{"compound": "Mo₂Nb", "space_group": "Fmmm, #69", "method": "r2SCAN meta-GGA", "450 nm reflectance [%]": 59, "550 nm reflectance [%]": 60, "633 nm reflectance [%]": 61, "650 nm reflectance [%]": 62}
{"compound": "Ni8Si2P", "space_group": "Immm", "method": "r2SCAN meta-GGA", "E_form [eV atom⁻¹]": -0.38}
{"compound": "AgCuNi₂Sc₄", "space_group": "R3̄m, #166", "method": "r2SCAN meta-GGA", "mean atomic volume [Å³/atom]": 17.0}
{"compound": "MnMg₂CaSe₄", "space_group": "I4/mmm, #139", "method": "r2SCAN meta-GGA", "pressure coefficient of the band gap dE_g/dP [meV/GPa]": 2.9, "calculated slope of Eg versus the natural logarithm of volume [eV]": -0.18, "calculated direct-gap volume deformation potential aV [eV]": -1.07, "logarithmic volume derivative of the magnetic moment": 0.13, "incompressibility K [GPa]": 62.5}